optB88-vdW//rev-vdW-DF2 gives CHCCCH on Al/Ru-terminated RuAl(110) (remark: the same calculation in rev-vdW-DF2 missed its lab check on binding energies) a free energy of adsorption with harmonic vibrational contributions at 200 °C and 10 Pa of -2.47 eV, a free energy of adsorption with harmonic vibrational contributions at 300 °C and 10 Pa of -2.18 eV and a free energy of adsorption with harmonic vibrational contributions at 400 °C and 10 Pa of -1.89 eV.
rev-vdW-DF2 predicts that Al(CH3)3 adsorbed on Al-terminated D023-ZrAl3(110) (remark: this method missed its lab check on binding energies; some starts fell apart, so it may be short-lived) has a free energy of adsorption with harmonic vibrational contributions at 200 °C and 10 Pa of 0.18 eV, a free energy of adsorption with harmonic vibrational contributions at 300 °C and 10 Pa of 0.46 eV and a free energy of adsorption with harmonic vibrational contributions at 400 °C and 10 Pa of 0.74 eV.
optB88-vdW//rev-vdW-DF2 gives SiH3N(C(CH3)(NCH(CH3)2))(CH(CH3)2) adsorbed on Ni/Si-terminated NiSi(010) (axes b < a < c) (remark: the same calculation in rev-vdW-DF2 missed its lab check on binding energies; a lower, chelated state may have been missed) a free energy of adsorption with harmonic vibrational contributions at 200 °C and 10 Pa of -0.60 eV, a free energy of adsorption with harmonic vibrational contributions at 300 °C and 10 Pa of -0.25 eV and a free energy of adsorption with harmonic vibrational contributions at 400 °C and 10 Pa of 0.09 eV.
optB88-vdW//rev-vdW-DF2 predicts that AlH₂I/NiAl(100) (Al-terminated) (remark: the same calculation in rev-vdW-DF2 missed its lab check on binding energies) has a free energy of adsorption with harmonic vibrational contributions at 200 °C and 10 Pa of -1.46 eV, a free energy of adsorption with harmonic vibrational contributions at 300 °C and 10 Pa of -1.19 eV and a free energy of adsorption with harmonic vibrational contributions at 400 °C and 10 Pa of -0.93 eV.
r2SCAN+rVV10//rev-vdW-DF2 predicts that Mo(C6H6)2 adsorbed on Si-terminated Mo5Si3(110) (remark: the same calculation in rev-vdW-DF2 missed its lab check on binding energies) has a free energy of adsorption with harmonic vibrational contributions at 200 °C and 10 Pa of 0.06 eV, a free energy of adsorption with harmonic vibrational contributions at 300 °C and 10 Pa of 0.30 eV and a free energy of adsorption with harmonic vibrational contributions at 400 °C and 10 Pa of 0.54 eV.
optB88-vdW//rev-vdW-DF2 gives SiBr₃Cl bound to the Si-terminated (210) face of HfSi (unit cell with b < c < a) (remark: the same calculation in rev-vdW-DF2 missed its lab check on binding energies) a free energy of adsorption with harmonic vibrational contributions at 200 °C and 10 Pa of 0.33 eV, a free energy of adsorption with harmonic vibrational contributions at 300 °C and 10 Pa of 0.59 eV and a free energy of adsorption with harmonic vibrational contributions at 400 °C and 10 Pa of 0.84 eV.
rev-vdW-DF2 gives AlH2(Me-amd) adsorbed on Al-terminated Ni2Al3(10-11) (Me-amd: N,N'-dimethylacetamidinate) (remark: this method missed its lab check on binding energies) a free energy of adsorption with harmonic vibrational contributions at 200 °C and 10 Pa of -1.25 eV, a free energy of adsorption with harmonic vibrational contributions at 300 °C and 10 Pa of -0.90 eV and a free energy of adsorption with harmonic vibrational contributions at 400 °C and 10 Pa of -0.55 eV.
optB88-vdW//rev-vdW-DF2 gives CH3CHCH2 adsorbed on Al/Cu-terminated θ-CuAl2(101) (remark: the same calculation in rev-vdW-DF2 missed its lab check on binding energies) a free energy of adsorption with harmonic vibrational contributions at 200 °C and 10 Pa of 0.80 eV, a free energy of adsorption with harmonic vibrational contributions at 300 °C and 10 Pa of 1.06 eV and a free energy of adsorption with harmonic vibrational contributions at 400 °C and 10 Pa of 1.33 eV.